{"compound": "triclinic Mo₄SrBa₃O₁₆", "space_group": "P1", "system": "(001) surface, top layer Sr, then O, from the bulk band edges", "method": "hybrid DFT (HSE06)", "ionization energy [eV]": 7.04}
{"compound": "Ba2Pd2Ga3", "space_group": "C2/m", "system": "(001) surface, ending in half a plane of Ga over Pd", "method": "DFT (r2SCAN)", "work function [eV]": 3.12}
{"compound": "orthorhombic CaSr₃Ge₂", "space_group": "Ibam", "system": "(121) surface, top layer Sr, then Sr and SrCa, from the bulk band edges", "method": "DFT (r2SCAN)", "electron affinity [eV]": 1.77}
{"compound": "monoclinic FeCuY₂O₆", "space_group": "P2₁/c", "system": "(10-1) surface, top layer 2 O, then O", "method": "r2SCAN+U", "filled surface states above valence top [eV]": 0.24, "empty surface states below conduction bottom [eV]": 0.10, "tensile surface stress averaged over directions [N/m]": 2.6}
{"compound": "β-TaON", "system": "substitutional silicon on the nitrogen site (Si_N)", "method": "r2SCAN with HSE06 band edges", "transition level above valence band (+3/+2) [eV]": 2.39, "transition level below conduction band (+3/+2) [eV]": 0.73}
{"compound": "triclinic Bi₃SbO₇", "space_group": "P-1", "system": "neutral bismuth vacancy (V_Bi), 2i, frac. coords. 0.26 0.5 0.88, μ_Bi at the Bi-rich limit", "method": "DFT (r2SCAN)", "formation energy [eV]": 5.31}
{"compound": "Na2Ca3B5O8(SO4)2(OH)2Cl", "space_group": "C2/c", "system": "F on O's site, site 8f at 0.15 0.14 0.27", "method": "r2SCAN with HSE06 band edges", "transition level above valence band (+1/-1) [eV]": 5.15, "transition level below conduction band (+1/-1) [eV]": 2.36}
{"compound": "tetragonal Mn₃P", "space_group": "I-4", "system": "neutral manganese vacancy (V_Mn), 8g site at (0.18, 0.72, 0.49), under Mn-rich conditions", "method": "DFT (r2SCAN)", "unrelaxed formation energy [eV]": 1.11, "change of net moment [μB]": 3}
{"compound": "trigonal InSiSe₃", "space_group": "P-31m", "system": "substitutional bromine on the selenium site (Br_Se), in the growth limit that most favours this defect", "method": "r2SCAN+rVV10 with HSE06 band edges", "remark": "further charges may be stable", "formation energy with Fermi level in mid gap [eV]": 0.19}
{"compound": "orthorhombic V₃B₄", "space_group": "Immm", "system": "(112) surface, top layer B, then VB", "method": "DFT (r2SCAN)", "tensile surface stress averaged over directions [N/m]": 3.6}
{"compound": "BiNbO4", "space_group": "P-1", "system": "(001) surface, ending in O over Bi", "method": "DFT (r2SCAN)", "outer atoms move out from slab middle (O) [Å]": 0.05}
{"compound": "La5RuPb3", "space_group": "P63/mcm", "system": "(0001) surface, ending in La3Pb3 over La2Ru", "method": "DFT (r2SCAN)", "work function [eV]": 3.15}
{"compound": "beta-CaB₄O₇", "system": "calcium vacancy (V_Ca)", "method": "hybrid DFT (HSE06)", "transition level above valence band (+3/+2) [eV]": 0.12, "transition level below conduction band (+3/+2) [eV]": 8.47, "transition level above valence band (+2/-1) [eV]": 0.95, "transition level below conduction band (+2/-1) [eV]": 7.64, "transition level above valence band (-1/-2) [eV]": 1.26, "transition level below conduction band (-1/-2) [eV]": 7.33}
{"compound": "wurtzite GaN", "space_group": "P63mc", "system": "C on N's site next to F on N's site", "method": "DFT (r2SCAN)", "metastable transition level above valence band (0/-1) [eV]": 2.21}
{"compound": "tetragonal GaCuSr₂O₃S", "space_group": "P4/nmm", "system": "(001) surface, top layer O, then Sr", "method": "DFT (r2SCAN)", "outer atoms move out from slab middle (O) [Å]": 0.00}
{"compound": "tetragonal Ti₂Ba₃O₇", "space_group": "I4/mmm", "system": "(001) surface, top layer BaO, then TiO₂, from the bulk band edges", "method": "DFT (r2SCAN)", "electron affinity [eV]": 0.99}
{"compound": "columbite-type V₂ZnO₆", "system": "V and Zn on each other's sites, charge: 0", "method": "DFT (r2SCAN)", "energy to exchange two nearby atoms [eV]": 1.68}
{"compound": "orthorhombic TiNa₂Cl₄", "space_group": "Pbam", "system": "(011) surface, top layer NaCl, then Cl", "method": "r2SCAN+U", "outer atoms move out from slab middle (Na) [Å]": -0.39, "outer atoms move out from slab middle (Cl) [Å]": -0.02}
{"compound": "Sr3TeS2", "space_group": "Immm", "system": "interstitial H, in the growth that favours it most", "method": "r2SCAN+rVV10 with HSE06 band edges", "formation energy with Fermi level at valence band top (charge +1) [eV]": 0.46, "formation energy with Fermi level at valence band top (charge 0) [eV]": 2.38, "formation energy with Fermi level at valence band top (charge -1) [eV]": 3.23}
{"compound": "orthorhombic RaN₂H₁₄B₂", "space_group": "Pnc2", "method": "hybrid DFT (HSE06)", "calculated layer band gap [eV]": 6.66}
{"compound": "rhombohedral Zr₇Sr₂O₁₆", "space_group": "R-3", "system": "hydrogen interstitial defect (Hᵢ), in the growth limit that most favours this defect", "method": "r2SCAN with HSE06 band edges", "remark": "further charges may be stable", "formation energy with Fermi level in mid gap [eV]": 0.91}
{"compound": "alpha-CoC₂O₄·2H₂O", "system": "(20-1) surface, top layer 2 H, then O and CoC₂O₄", "method": "r2SCAN+U+rVV10", "mean surface energy [J/m²]": 0.44, "mean tensile surface stress averaged over directions [N/m]": 0.4}
{"compound": "BaSc2Si3O10", "space_group": "P21/m", "system": "Zr on Sc's site", "method": "r2SCAN with HSE06 band edges", "zero phonon line (hole capture at charge 0) [eV]": 5.43, "relaxation energy (hole capture at charge 0) [eV]": 1.23, "mean phonon energy (hole capture at charge 0) [meV]": 70, "lower bound on the Huang Rhys factor (hole capture at charge 0)": 17.4, "classical barrier to nonradiative capture (hole capture at charge 0) [eV]": 3.61, "emission peak if radiative (hole capture at charge 0) [eV]": 4.21}
{"compound": "Ge₀.₆₃₃Pt₀.₃₆₇Te", "space_group": "Fm-3m", "system": "random alloy", "method": "r2SCAN+rVV10", "volume [Å³/atom]": 23.6}
{"compound": "Heusler SnTiCo₂", "space_group": "Fm-3m", "system": "neutral tin vacancy (V_Sn), in the tin-rich limit", "method": "DFT (r2SCAN)", "remark": "ends as Co on Sn's site beside a vacancy of Co", "unrelaxed formation energy [eV]": 4.39, "change of net moment [μB]": 2}
{"compound": "tetragonal Cu₂La₂CaO₆", "space_group": "I4/mmm", "system": "(101) surface, top layer CuO, then O, from the bulk band edges", "method": "DFT (r2SCAN)", "electron affinity [eV]": 3.57}
{"compound": "NiMn0.25Cu0.75F6", "space_group": "R-3", "system": "random alloy", "method": "r2SCAN+U", "mean nearest neighbour distances (Mn–F) [Å]": 1.82, "mean nearest neighbour distances (Cu–F) [Å]": 1.88}
{"compound": "triclinic Eu₂CoS₂O₁₄Te₂", "space_group": "P-1", "method": "r2SCAN+U", "net magnetic moment [μB/atom]": 0.71}
{"compound": "tetragonal TlLi₅O₄", "space_group": "P4₂/nmc", "system": "self-trapped electron", "method": "DFT (r2SCAN)", "trapping energy [eV]": 0.03, "level below conduction band [eV]": 0.96, "distortion energy [eV]": 0.93}
{"compound": "tetragonal MnBaSb₂", "space_group": "I4/mmm", "system": "(101) surface, top layer Sb, then Sb and Mn and, on the other side, top layer Sb, then Mn", "method": "r2SCAN+rVV10", "mean surface energy [J/m²]": 0.77, "mean tensile surface stress averaged over directions [N/m]": 0.3}
{"compound": "Ge₀.₇₂₂Si₂.₂₇₈N₄", "space_group": "P6₃/m", "system": "random alloy", "method": "DFT (r2SCAN)", "mean nearest neighbour distances (Ge–N) [Å]": 1.83, "mean nearest neighbour distances (Si–N) [Å]": 1.74}
{"compound": "tetragonal CuCaSF", "space_group": "P4/nmm", "system": "copper vacancy (V_Cu)", "method": "r2SCAN with HSE06 band edges", "transition level above valence band (0/-1) [eV]": 0.11, "transition level below conduction band (0/-1) [eV]": 2.79}